Simulation summary

SOGGA run on tetragonal LaRhAs (I41md, tetragonal) finished: D(E) averaged from about 0.2 eV below to about 0.2 eV above E_F = 0.554 states/eV per atom
HSEsol run on CaMg2PdPt (Cmcm) (remark: doubtful) finished: D(E) averaged from about 0.2 eV below to about 0.2 eV above E_F = 0.263 states/eV per atom
BLYP run on Sn3Si5 (R3m), at 4 GPa finished: D(E) averaged from about 0.2 eV below to about 0.2 eV above E_F = 0.029 states/eV per atom
r2SCAN+rVV10 run on hexagonal Mg2Sn (P63/mmc, hexagonal), at the lattice parameters of Mg2Ga (remark: doubtful) finished: D(E) averaged from about 0.2 eV below to about 0.2 eV above E_F = 0.335 states/eV per atom
HSE run on rhombohedral VMo6 (R-3m, rhombohedral) finished: D(E) averaged from about 0.2 eV below to about 0.2 eV above E_F = 0.355 states/eV per atom
HSE run on trigonal Cr2MoVN4 (P3m1, trigonal), +2.4% (0001) biaxial strain, out-of-plane dimension fixed finished: D(E) averaged from about 0.2 eV below to about 0.2 eV above E_F = 0.361 states/eV per atom, elastic strain energy = 25.29 meV/atom, average in-plane normal stress (+ tensile, − compressive) = 18.39 GPa
HSE run on tetragonal TaRh (P4/nmm, tetragonal) finished: D(E) averaged from about 0.2 eV below to about 0.2 eV above E_F = 0.571 states/eV per atom, average electron speed at the Fermi level = 5.646 10⁵ m/s
GGA-PBEsol run on orthorhombic NiPtCuAl (Pmmm, orthorhombic) finished: D(E) averaged from about 0.2 eV below to about 0.2 eV above E_F = 0.272 states/eV per atom, G_VRH = 93.00 GPa, Young's modulus (Voigt–Reuss–Hill average) = 242.3 GPa, Voigt-Reuss-Hill Poisson ratio ν_VRH = 0.303, longitudinal wave velocity of the polycrystalline aggregate = 5.353 km s⁻¹, v_t (polycrystal) = 2.846 km s⁻¹